First-principles data

molecule of O2 occupying an interstice of a low-density amorphous InGaZnO4 network (mass density 4.75 g/cm³), at a site beside a void where it rests at charge 0 as a triplet O2 molecule, with O bonded to no metal, and O bonded to no metal
functional: HISS
remark: a learned potential made the glass; not checked against measurements, and a related check on crystals missed; one site in one model; includes a lasting rearrangement of the glass
trap depth Ec − Et (2-/0): 0.50 eV
trap depth Ec − Et (2-/1-): 0.20 eV